Crystal  System  Method  Remark  Result
the reaction CH2C* → CH2* + C* on Al-terminated Ni2Al3(10-11)  -  RPBE//rev-vdW-DF2  not checked against measurements  reaction energy for separately adsorbed reactants and products -0.37 eV
the reaction Ti(NH3)CpCl3* → Ti(HCl)(NH2)CpCl2* on N/Ti-terminated TiN(100)  -  r²SCAN+rVV10//rev-vdW-DF2  this method puts whole depositions too far uphill  reaction energy for separately adsorbed reactants and products 1.39 eV
amorphous SiOCN with 11% H (modelled as Si40O40N18C10H14)  reaction Si-O + HBr → Si-Br + H-O of one molecule with one Si-O bond, at one 1.62 Å bond picked as typical, with the attacked Si bonded to 3 O and 1 N, and the leaving O to 2 Si at an angle of 120° to the bond  r²SCAN+rVV10  this method missed its lab check on reaction energies; the glass is a bond-switching model; the attacked bond doesn't fully break  reaction energy ΔE referenced to the isolated molecule and the bare glass, negative if favorable 1.57 eV
BPSG with an atomic ratio B:P:Si = 3:2:14 (modeled as Si28B6P4O75)  reaction Si-O + H2S → Si-SH + H-O of one molecule with one Si-O bond, attack on Si bonded to 4 O, cleaving one typical 1.61 Å bond to O that bridges 2 Si at 150°  r²SCAN+rVV10  this method missed its lab check on reaction energies; the glass is a bond-switching model  reaction energy ΔE referenced to the isolated molecule and the bare glass, negative if favorable 1.34 eV
the reaction ZrCp2* + H* → Zr(Cp)* + CpH* on Al-terminated D023-ZrAl3(110)  -  optB88-vdW//rev-vdW-DF2  this method puts whole depositions too far uphill  reaction energy for separately adsorbed reactants and products -0.28 eV
CH2N(a) → CH2(a) + N(a) on the Pt(111) facet  -  optB88-vdW//rev-vdW-DF2  not checked against measurements  reaction energy for separately adsorbed reactants and products 0.29 eV
SiO2(101) surface (α-cristobalite) bearing 4.9 OH/nm² as single silanols  reaction O-Zr(NMe2)3* + O3 → O-Zr(NMe2)2(NMeCH2-OOOH)* (oxidant's insertion; following O-H* + Zr(NMe2)4 → O-Zr(NMe2)3* + HNMe2; the grafted Zr is bonded to one O and one OH of the surface), surface supercell of 1.63 nm²  HSE06-D3(BJ)//r²SCAN+rVV10  not checked against measurements; other bonds change too; the starting surface has a lower form  reaction energy relative to the separated reactants -2.56 eV
CpAl(CH3CH(CH2)CH3)(ads) → Al(CH3CH(CH2)CH3)(ads) + Cp(ads) on the Al/Ru-terminated (110) surface of RuAl  -  RPBE//rev-vdW-DF2  this method puts whole depositions too far uphill; an adsorbate's ring lies on the surface, and has nearly left its metal  reaction energy for separately adsorbed reactants and products -0.58 eV
CH3CH* dissociating to CH3C* + H* on Al/Cu-terminated θ-CuAl2(101)  -  RPBE//rev-vdW-DF2  not checked against measurements  reaction energy for separately adsorbed reactants and products 0.47 eV
elementary step HCOOH* → CHOH* + O* on N(CH3)2-covered Mo(110) with 4.5 preadsorbed N(CH3)2 per nm²  A = 1.12 nm²  RPBE//rev-vdW-DF2  not checked against measurements; the layer rearranges into a higher form than its reference, and a lower one may exist  reaction energy for separately adsorbed reactants and products -1.30 eV
clean (0001) facet of α-phase Al2O3  reaction SiH3* → SiH2* + H* (further dissociation; following SiH3(NiPr2) → SiH3* + NiPr2*; the grafted Si is bonded to one O of the surface), surface supercell of 1.37 nm²  ωB97M-V//r²SCAN+rVV10  not checked against measurements  E_rxn -0.49 eV; energy of reaction to the product, lowest-energy site found -0.98 eV
elementary step CH3CH2OH* → CH3CHOH* + H* on PF3-covered Ir(111) with 2.9 preadsorbed PF3 per nm²  A = 1.03 nm²  rev-vdW-DF2  not checked against measurements  reaction energy for separately adsorbed reactants and products -0.24 eV
reaction Si3H8* + Cl* → SiH3SiH2SiH2* + HCl* on Ru/Si-terminated CsCl-type RuSi(110) precovered with 7.2 Cl per nm²  A = 0.97 nm²  RPBE//rev-vdW-DF2  not checked against measurements; the surface itself rearranges; the layer rearranges into a higher form than its reference, and a lower one may exist; it may split as it lands; an adsorbed state may be short-lived  reaction energy for separately adsorbed reactants and products 1.11 eV
the reaction Al(C2H5)2F* → Al(C2H5)2* + F* on Al-terminated NiAl(100)  -  optB88-vdW//rev-vdW-DF2  this method puts whole depositions too far uphill  reaction energy for separately adsorbed reactants and products -0.11 eV
reaction SiH3CH3* → CH3* + SiH3* on Ni-terminated δ-Ni2Si(100) (axes b < a < c) precovered with 7.6 CH3 per nm²  A = 1.05 nm²  rev-vdW-DF2  not checked against measurements; the layer rearranges into a higher form than its reference, and a lower one may exist; the search may have missed a lower arrangement of the layer  reaction energy for separately adsorbed reactants and products 1.31 eV
CHOH* → HCO* + H* elementary reaction on Si-terminated ZrSi2 ((021) facet, axes c < a < b)  -  rev-vdW-DF2  not checked against measurements  reaction energy for separately adsorbed reactants and products -0.68 eV